Simulation summary

Q: What does r2SCAN + a Boltzmann size-effect model give for LuAlSi [Cmcm, orthorhombic] (monocrystalline with (010) top facet, current flow along [100], zero surface specularity) (remark: not checked against measurements; its bulk resistivity comes from a calculation that missed its lab check)?
A: The 295 K resistivity of a 5 nm-thick film is 17.7 μΩ·cm, the 295 K resistivity of a 10 nm-thick film is 14.2 μΩ·cm and the 295 K resistivity of a 20 nm-thick film is 12.2 μΩ·cm.

Task: estimate the r2SCAN + a Boltzmann size-effect model result for monoclinic cobalt monogermanide [C2/m, monoclinic] (monocrystalline with (100) top facet, current flow in the plane of that facet and normal to [010], zero surface specularity) (remark: not checked against measurements; its bulk resistivity comes from a calculation that missed its lab check).
Answer: 295 K resistivity of a 5 nm-thick film 49.2 μΩ·cm, 295 K resistivity of a 10 nm-thick film 42.9 μΩ·cm and 295 K resistivity of a 20 nm-thick film 39.6 μΩ·cm

Task: estimate the RPBE + a Boltzmann size-effect model result for LaCu2Si2 [I4/mmm, tetragonal] (Fuchs–Sondheimer p = 0, no grain-boundary scattering, averaged over orientations) (remark: not checked against measurements; its bulk resistivity comes from a calculation that missed its lab check).
Answer: 295 K resistivity of a 5 nm-thick film 27.3 μΩ·cm, 295 K resistivity of a 10 nm-thick film 20.1 μΩ·cm, 295 K resistivity of a 20 nm-thick film 16.2 μΩ·cm and 295 K resistivity of a 50 nm-thick film 13.8 μΩ·cm

Q: What does r2SCAN + a Boltzmann size-effect model give for Lu2Ni2Al [Immm] ((110) top surface, current along [1-11], single crystal with fully diffuse surfaces) (remark: not checked against measurements; its bulk resistivity comes from a calculation that missed its lab check)?
A: The 295 K resistivity of a 5 nm-thick film is 43.4 μΩ·cm, the 295 K resistivity of a 10 nm-thick film is 34.7 μΩ·cm and the 295 K resistivity of a 20 nm-thick film is 30.1 μΩ·cm.